Simulation summary

ωB97X-D3(BJ) gives Sn(C2H5)Cl3 + Zn(C2H5)2 → Sn(C2H5)2Cl2 + Zn(C2H5)Cl (gas-phase ligand exchange) a Sn-C bond length in the first product (bond formed by the reaction) of 2.12 angstrom, a Mayer bond order between the newly bonded Sn and C atoms in the first product of 1.02, a first product's Hirshfeld charge on tin of 0.53 e, a Zn-Cl distance (new bond, second product) of 2.11 angstrom, a BO_Mayer(Zn–Cl) of the new bond in product 2 of 1.02 and a charge on the zinc centre in the second product by Hirshfeld partitioning of 0.50 e. ωB97X-D3(BJ) gives SnH2(CH3)2 + SiH4 → SnH3(CH3) + SiH3CH3 (gas-phase ligand exchange) a reacting Sn-C bond length in reactant 1 of 2.13 angstrom, a Mayer bond order in reactant 1 of the Sn–C bond involved in the reaction of 1.03, a Sn Hirshfeld charge (first reactant) of 0.43 e, a Si–H interatomic distance for the bond undergoing reaction in the second reactant of 1.48 angstrom, a Si-H Mayer BO (reacting bond, reactant 2) of 0.96 and a Hirshfeld charge on Si in the second reactant of 0.29 e.